Computed values

RbSn(SO₄)₂ (P3̄, #147)
functional: r²SCAN
T_Curie: 4.7 K
magnetic transition temperature (MFA): 9.7 K
Curie–Weiss temperature: 9.7 K
spin-wave bandwidth: 7.5 meV